Calculated properties

α-cristobalite SiO2(101) slab bearing 4.9 single silanols (≡Si-OH) per square nanometer of surface, band of the antisymmetric C-H stretch of CH2 bonded to two C (mixed with the C-H stretch of CH bonded to two C and Ir; 3 modes per cell) at the reacting site after the step O-H* + Ir(EtCp)(cod) → O-Ir(cod)* + EtCpH (cod = 1,5-cyclooctadiene), 1.6 nm² cell by rev-vdW-DF2 (remark: such values missed their lab check in r2SCAN+rVV10; the product may have lower forms) → intensity-weighted centroid of the harmonic frequencies 2989 cm⁻¹